DFT results

crystal & symmetry & theory & K$_0$ [GPa] \\
\hline
Ho4AsS3 & Pm-3m & r²SCAN & 101 \\